First-principles data

r²SCAN predicts that sodium gallium vanadium nitride (Na4GaVN4) (space group P21212, #18) has a volume of 13.5 Å³/atom.